HSEsol gives Cu3TaSe2S2 [Cmm2] a net magnetic moment μ of 0.00 μ_B/atom.
r²SCAN predicts that Ni2As [Cmc21, orthorhombic] has a net magnetic moment μ of 0.00 μ_B/atom.
HSE06 gives Ag3SbO4 [P4122, tetragonal] a net magnetic moment μ of 0.00 μ_B/atom.
r2SCAN+rVV10 predicts that Sc5Bi4Se [R-3m] has a net magnetic moment μ of 0.00 μ_B/atom.
r2SCAN+rVV10 predicts that bismuthinite (Bi2S3) [Pnma] has a net magnetic moment μ of 0.00 μ_B/atom.
r2SCAN+rVV10 gives CsK4Bi4 [C2/m] a net magnetic moment μ of 0.00 μ_B/atom.
r²SCAN gives CaCuGe [P-6m2, hexagonal] a net magnetic moment μ of 0.00 μ_B/atom.
r²SCAN gives InSn2Br5 [I4/mcm] a net magnetic moment μ of 0.00 μ_B/atom.